{"compound": "PdNiSi2", "space_group": "#31", "system": "Pd_Ni[0] center, 32-atom simulation cell, with respect to the elemental phases", "method": "r²SCAN", "ΔE_f [eV]": -0.21}